AgAu6 (space group P4/mmm) by DFT-r2SCAN -> reflectance (450 nm) 48 %, reflectance (550 nm) 61 %, reflectance (633 nm) 77 %, reflectance (650 nm) 79 %
Zr₅C₃N₂ (space group R-3m) by DFT-r2SCAN -> reflectance (450 nm) 30 %, reflectance (550 nm) 22 %, reflectance (633 nm) 24 %, reflectance (650 nm) 27 %
DyNi10Si2 (space group P4/nmm) by DFT-r2SCAN -> reflectance (450 nm) 59 %, reflectance (550 nm) 60 %, reflectance (633 nm) 61 %, reflectance (650 nm) 61 %
HfZrIrPd (space group F-43m) by DFT-r2SCAN -> reflectance (450 nm) 27 %, reflectance (550 nm) 47 %, reflectance (633 nm) 62 %, reflectance (650 nm) 64 %
ScMn₂SiC (space group Cmcm) by DFT-r2SCAN -> reflectance (450 nm) 44 %, reflectance (550 nm) 49 %, reflectance (633 nm) 50 %, reflectance (650 nm) 49 %
Ni₈AlAs₂ (space group Immm) by DFT-r2SCAN -> reflectance (450 nm) 46 %, reflectance (550 nm) 57 %, reflectance (633 nm) 60 %, reflectance (650 nm) 61 %
MgSnSb (space group Cm) by r2SCAN+rVV10 -> reflectance (450 nm) 47 %, reflectance (550 nm) 39 %, reflectance (633 nm) 38 %, reflectance (650 nm) 39 %
HfRhSn (space group P-62m) by DFT-r2SCAN -> reflectance (450 nm) 51 %, reflectance (550 nm) 52 %, reflectance (633 nm) 49 %, reflectance (650 nm) 48 %
Ti₂MnIr₂ZnAl₂ (space group P-4m2) by DFT-r2SCAN -> reflectance (450 nm) 57 %, reflectance (550 nm) 54 %, reflectance (633 nm) 51 %, reflectance (650 nm) 51 %
Y₃Zr₃NbN₈ (space group R-3m) by DFT-r2SCAN -> reflectance (450 nm) 32 %, reflectance (550 nm) 16 %, reflectance (633 nm) 8 %, reflectance (650 nm) 6 %
Mg₄RhIrGe₂ (space group P-6m2) by DFT-r2SCAN -> reflectance (450 nm) 50 %, reflectance (550 nm) 54 %, reflectance (633 nm) 52 %, reflectance (650 nm) 51 %
ScRh₂Si₂ (space group I4/mmm) by DFT-r2SCAN -> reflectance (450 nm) 40 %, reflectance (550 nm) 57 %, reflectance (633 nm) 57 %, reflectance (650 nm) 57 %
LaPd4In2Ga (space group R-3m) by DFT-r2SCAN -> reflectance (450 nm) 41 %, reflectance (550 nm) 46 %, reflectance (633 nm) 65 %, reflectance (650 nm) 68 %
Sr₂NiZn₂ (space group C2/m) by DFT-r2SCAN -> reflectance (450 nm) 61 %, reflectance (550 nm) 60 %, reflectance (633 nm) 60 %, reflectance (650 nm) 60 %
Ca₂ScInO (space group P4/mmm) by DFT-r2SCAN -> reflectance (450 nm) 41 %, reflectance (550 nm) 48 %, reflectance (633 nm) 53 %, reflectance (650 nm) 53 %
Zr₆CoAs₂ (space group P-62m) by DFT-r2SCAN -> reflectance (450 nm) 50 %, reflectance (550 nm) 54 %, reflectance (633 nm) 53 %, reflectance (650 nm) 54 %
Y3Ga4Al7 (space group C2/m) by DFT-r2SCAN -> reflectance (450 nm) 63 %, reflectance (550 nm) 64 %, reflectance (633 nm) 64 %, reflectance (650 nm) 63 %
Li₂TiV₃O₈ (space group R-3m) by r2SCAN+U -> reflectance (450 nm) 12 %, reflectance (550 nm) 13 %, reflectance (633 nm) 8 %, reflectance (650 nm) 9 %
PdPt5Cu4 (space group P4/mmm) by DFT-r2SCAN -> reflectance (450 nm) 57 %, reflectance (550 nm) 67 %, reflectance (633 nm) 70 %, reflectance (650 nm) 71 %
La₃Rh₄Si₂ (space group C2/m) by DFT-r2SCAN -> reflectance (450 nm) 51 %, reflectance (550 nm) 54 %, reflectance (633 nm) 54 %, reflectance (650 nm) 54 %
BaHgIn3 (space group I4mm) by DFT-r2SCAN -> reflectance (450 nm) 62 %, reflectance (550 nm) 57 %, reflectance (633 nm) 57 %, reflectance (650 nm) 58 %
Zr₄InN (space group P2/m) by DFT-r2SCAN -> reflectance (450 nm) 50 %, reflectance (550 nm) 50 %, reflectance (633 nm) 54 %, reflectance (650 nm) 55 %
WPd₂Au (space group R-3m) by DFT-r2SCAN -> reflectance (450 nm) 58 %, reflectance (550 nm) 58 %, reflectance (633 nm) 63 %, reflectance (650 nm) 64 %
Ca₂Pd₄GaAs₃ (space group P-4m2) by DFT-r2SCAN -> reflectance (450 nm) 34 %, reflectance (550 nm) 57 %, reflectance (633 nm) 63 %, reflectance (650 nm) 64 %
TiAlSb (space group I4/mmm) by DFT-r2SCAN -> reflectance (450 nm) 45 %, reflectance (550 nm) 45 %, reflectance (633 nm) 46 %, reflectance (650 nm) 47 %
TiRh₅ (space group Cmmm) by DFT-r2SCAN -> reflectance (450 nm) 70 %, reflectance (550 nm) 69 %, reflectance (633 nm) 72 %, reflectance (650 nm) 72 %
SmRhGe (space group Pnma) by DFT-r2SCAN -> reflectance (450 nm) 44 %, reflectance (550 nm) 46 %, reflectance (633 nm) 45 %, reflectance (650 nm) 44 %
Pd₃Cu₂Ga (space group Cmmm) by DFT-r2SCAN -> reflectance (450 nm) 53 %, reflectance (550 nm) 59 %, reflectance (633 nm) 60 %, reflectance (650 nm) 60 %
SrY2Ag3 (space group P4/mmm) by DFT-r2SCAN -> reflectance (450 nm) 36 %, reflectance (550 nm) 35 %, reflectance (633 nm) 50 %, reflectance (650 nm) 55 %
La₂CoP (space group Amm2) by DFT-r2SCAN -> reflectance (450 nm) 40 %, reflectance (550 nm) 46 %, reflectance (633 nm) 47 %, reflectance (650 nm) 48 %
SnNb₆S₈ (space group P-3) by DFT-r2SCAN -> reflectance (450 nm) 41 %, reflectance (550 nm) 45 %, reflectance (633 nm) 46 %, reflectance (650 nm) 46 %
Ti3Si2 (space group P4/mbm) by DFT-r2SCAN -> reflectance (450 nm) 47 %, reflectance (550 nm) 47 %, reflectance (633 nm) 50 %, reflectance (650 nm) 50 %